First-principles data

Task: estimate the r2SCAN result for Ba(Lu) in LuF3 [Pm-3m] (1 in 8).
Answer: avg. dopant–NN distance (6 neighbors) 2.489 Å and change in cell volume per atom -3.022 %

Task: estimate the HSE06 result for W(Hf) in HfCoGe2 [P4/nmm] (1 in 8).
Answer: density of electronic states g(E) within roughly 0.4 eV on either side of the Fermi level 0.324 states/eV per atom

Task: estimate the r2SCAN result for neutral V(Ta) (next to 1 Al and 13 Ta) in Ta8Al [I4/mmm] (27-atom cell).
Answer: mean radial displacement of the defect's first coordination shell (positive outward) -0.028 Å and displacement d_max of the most displaced host atom 0.205 Å

Task: estimate the r2SCAN+rVV10 result for Fe substituting for Mn in CaMn2Bi2 [P-3m1] (1 in 12) (remark: doubtful: the moment doesn't fit the electron count, so bands are partly filled on this k-mesh).
Answer: net μ_spin per cell 1.159 μB and maximum local spin moment 4.421 μB